{"formula": "LaLuO3", "sg": "Pnma", "case": "(001) surface, 11.6 Å film", "xc": "GGA-PBE", "remark": "doubtful: it includes the strain energy of another functional's geometry", "specific surface energy [J m-2]": 1.1}
{"formula": "Ba1 Tl2 (10-10)", "sg": "P6₃/mmc, no. 194", "case": "9.1 Å film", "xc": "PW91", "remark": "doubtful: it includes the strain energy of another functional's geometry", "specific surface energy [J m-2]": 0.6}
{"formula": "Cd1 S3 Se1 Zn3", "sg": "Cm, no. 8", "case": "neutral Zn-on-Cd antisite defect (Zn_Cd), under +1.6% of biaxial strain in the (001) plane (on the ordered crystal's own axes), 32-atom cell, from the pure elements", "xc": "DFT-LDA", "remark": "doubtful: it includes the strain energy of another functional's geometry", "ΔEf [eV]": 0.0}
{"formula": "PtPdSi2", "sg": "Pmc21", "xc": "GGA-PBEsol", "formation energy [eV/atom]": -0.7}
{"formula": "thortveitite-type magnesium pyroarsenate (110)", "case": "15.3 Å film", "xc": "HSE06@PBE", "remark": "doubtful: the cells may differ in a second way, such as a distortion that only some of them made, so their differences needn't come from the stated change", "theoretical E_gap [eV]": 5.5}
{"formula": "Al5 As2 P3 (010)", "sg": "Imm2, no. 44", "case": "9.8 Å film", "xc": "HSE06@PBE", "theoretical E_gap [eV]": 1.6}
{"formula": "Li1 Nb2 O5 (010)", "sg": "Pmmn, no. 59", "case": "6.1 Å film", "xc": "r2SCAN meta-GGA", "specific surface energy [J m-2]": 1.1}
{"formula": "Ba1 Sn1 (001)", "sg": "Cmcm, no. 63", "case": "18.9 Å film", "xc": "GGA-PBE", "work function [eV]": 2.9}